According to r2SCAN+U+rVV10, RbMnTiCl6 (C2/c, monoclinic) has an energy above hull of 22 meV/atom and a density of 2.57 g/cm³. According to r2SCAN, Ba2In7Sn (P-4m2, tetragonal) has an interband ε2 (0.5 eV) of 34, an interband ε2 (0.75 eV) of 33, an interband ε2 (1 eV) of 27, an interband ε2 (1.25 eV) of 29, an interband ε2 (1.5 eV) of 26 and an interband ε2 (2 eV) of 24. At the r2SCAN level, URu4B4 (I41/acd) shows an electrons per atom (filled shells, B 2p) of 2.3 and a band centre from the Fermi level (filled shells, B 2p) of -4.76 eV. According to r2SCAN, MgHfZr6 (P4/mmm, tetragonal) has a shear modulus of 39.2 GPa, a Young's modulus of 102 GPa, a Poisson ratio of 0.30, a density of 6.80 g/cm³, a hydrostatic bulk modulus of 85.9 GPa and a universal anisotropy index of 1.0. At the r2SCAN+rVV10 level, C11H11ClN2O (P21, monoclinic) shows a mean electron effective mass of 10.00 electron masses. According to r2SCAN, PdCu2Ag (P4/mmm, tetragonal) has an interband ε2 (0.5 eV) of 9.2, an interband ε2 (0.75 eV) of 8.3, an interband ε2 (1 eV) of 19, an interband ε2 (1.25 eV) of 26, an interband ε2 (1.5 eV) of 18 and an interband ε2 (2 eV) of 14. At the r2SCAN level, ordered TiFeNiGa0.5Al0.5 (P-4m2, tetragonal) shows a reflectance (450 nm) of 49 %, a reflectance (550 nm) of 50 %, a reflectance (633 nm) of 49 % and a reflectance (650 nm) of 50 %. At the r2SCAN level, Ca2Ru2Ge2C (C2/m, monoclinic) shows an elastic constant (C11) of 189 GPa, an elastic constant (C12) of 56.2 GPa, an elastic constant (C13) of 36.8 GPa, an elastic constant (C22) of 172 GPa, an elastic constant (C23) of 58.5 GPa and an elastic constant (C33) of 139 GPa. At the r2SCAN level, Tl2UOs3O12 (R-3m, rhombohedral) shows a mean spins with what they induce (Os) of 1.2 μB. At the r2SCAN shifted to the HSE06 gap level, Li2CaRuF8 (Cmmm, orthorhombic) shows an onset of direct absorption at 1 per μm of 4.11 eV, a theoretical onset above band gap of 1.12 eV, an onset of direct absorption at 10 per μm of 5.65 eV, a direct absorption at 589 nm of 0.00 per μm and an efficiency of an ideal solar cell 0.5 μm thick by direct absorption of 0.1 %. At the r2SCAN level, the 237Np Mössbauer spectrum of Na2CaNpO4 (P2/m) shows an isomer shift against NpAl2 (Np) of -8 mm/s. At the r2SCAN level, Na3PoF (Pm-3m) shows a formation energy of -1.76 eV per atom. At the r2SCAN+U level, Mg30MnFeO32 (P4/mmm, tetragonal) shows a nearest neighbours (Fe–O) of 2.05 Å, a nearest neighbours (Mg–O) of 2.05 Å and a nearest neighbours (Mn–O) of 2.16 Å. At the r2SCAN level, Sc2Mg (Cmcm, orthorhombic) shows a mean Bader charge (Sc) of 0.34 e and a mean Bader charge (Mg) of -0.67 e. According to r2SCAN+rVV10, FrK2Cu3As2 (R-3m, rhombohedral) has an electron mass (in the ab plane) of 0.33 m_e and an electron mass (along c) of 0.41 m_e. At the r2SCAN level, Ni6Zn2B (Fm-3m, cubic) shows a states at the Fermi level of 0.84 per eV per atom.